Simulation summary

compound	space group	system	method	remark	net spin on the atom (in its Voronoi cell) [electrons]
diamond cubic Si	Fd-3m	In on Si's site next to In on Si's site, charge -1, spin 1/2, about D3d symmetry, nucleus: Si with 4 Si at 2.34 to 2.37 Å, 3.71 Å from the atom with the most spin, mean of 6 alike	r2SCAN on HSE06 geometries	-	0.026
alpha-quartz SiO2	P3221	C on Si's site next to a vacancy of Si, charge -3, spin 1/2, about C1 symmetry, nucleus: Si with 4 O at 1.58 to 1.65 Å, 3.59 Å from the atom with the most spin	PBEsol on HSE06 geometries	HSE06, which gave the structure, may spread the hole too far	0.017